First-principles data

crystal  symmetry  functional  minimum Ni–Ni interatomic distance [angstrom]  dNN(Cr–Ni) [angstrom]
CrNi8  I4/mmm, #139  r2SCAN  2.46  2.48